First-principles data

Crystal & Symmetry & Method & Shear modulus of elasticity [GPa] & E-modulus [GPa] \\
\hline
Ca6 Hf1 S8 & Fm-3m, cubic & DFT (r2SCAN) & 38 & 92 \\
Cu1 Li1 Mg2 Rb2 Se1 Te3 & P1, triclinic & r2SCAN+rVV10 & 13 & 34 \\
Al7 Be2 O18 Rb1 V2 & R-3m, rhombohedral & DFT (r2SCAN) & 40 & 100 \\
Ag3 Sb1 & P6_3/mmc, hexagonal & DFT (r2SCAN) & 18 & 51 \\
As4 Be1 Cd1 Si2 & I-4, tetragonal & DFT (r2SCAN) & 46 & 115 \\
Al1 Ca3 Fe1 O12 Si3 & Ia-3, cubic & r2SCAN+U & 98 & 244 \\
Be2 La1 Pt3 & Imm2, orthorhombic & DFT (r2SCAN) & 35 & 96 \\
Mn4NiTe2 & I4/mcm & DFT (r2SCAN) & 17 & 46 \\
Be1 Ca1 S6 Si2 & P4/nbm, tetragonal & r2SCAN+rVV10 & 25 & 62 \\
Ba4TcO6 & P4/mmm & DFT (r2SCAN) & 51 & 132 \\
ordered Hf0.75Zr0.25C & Pm-3m, cubic & DFT-PBEsol & 186 & 445 \\
TlBiS2 & R-3m & r2SCAN+rVV10 & 25 & 64 \\